Calculated properties

[GGA-PBEsol] Al2SeS, sheet: in-plane ⟨Y_2D⟩ = 75.73 N/m
[GGA-PBEsol] Pb2SSe, sheet (remark: doubtful): in-plane ⟨Y_2D⟩ = 48.81 N/m
[GGA-PBEsol] BiSbTe₃, sheet: in-plane ⟨Y_2D⟩ = 55.16 N/m
[r2SCAN+SOC] MoO2, sheet: in-plane ⟨Y_2D⟩ = 219.5 N/m
[PET-MAD-S 1.6 (machine-learned potential)] Ga₂Te₃, sheet: in-plane ⟨Y_2D⟩ = 55.40 N/m
[LDA] ScSnSbS₄, sheet: in-plane ⟨Y_2D⟩ = 101.9 N/m
[GGA-PBEsol] GeBi2SeTe3, sheet: in-plane ⟨Y_2D⟩ = 78.54 N/m
[GGA-PBE] ZrSSe, sheet: in-plane ⟨Y_2D⟩ = 69.25 N/m
[r2SCAN+rVV10] CdBr2, sheet: in-plane ⟨Y_2D⟩ = 28.04 N/m
[MACE-MPA-0+D3(BJ) (machine-learned potential)] InSe, sheet: in-plane ⟨Y_2D⟩ = 50.35 N/m
[r2SCAN+D4] LuNaAsCl, sheet: in-plane ⟨Y_2D⟩ = 52.16 N/m
[GGA-PBEsol] Sn3S5Se, sheet: in-plane ⟨Y_2D⟩ = 68.28 N/m